Simulation summary

Crystal; Case; Theory; Remark; Cl 2p3/2 BE (vs. E_vac of the adsorbate-free surface, one-point calibration to experiment) [eV]
hydroxylated monoclinic HfO2(-111), with 2.3 terminal OH and 2.3 bridging OH per nm²; "Cl atom (bonded to W; accepting an H bond from O; one of 2 alike) of intact adsorbed WCl6, coverage 0.76 per nm²"; HSE06 ΔSCF on r2SCAN+rVV10 geometries; "its lab check passed, but had no case like this; at best metastable, as a reacted form is lower; a bond of the surface opens; less sure, as electrons probably drifted into a level that the hole pulls down"; 204.23
OH-terminated amorphous SiO2 (4.1 OH nm⁻²); "Cl atom (in ClOV; bonded to V) of the adsorbed product of the step O-H* + O-VOCl2* → (O)2VOCl* + HCl (earlier: VOCl3 binds at O-H and loses Cl as HCl), at a coverage of 0.69/nm²"; PBEsol ΔSCF on r2SCAN+rVV10 geometries; "its lab check passed, but had no case like this; one small patch, and a learned potential made the glass; the surface is metastable, as it has a lower form; the product may have lower forms"; 205.48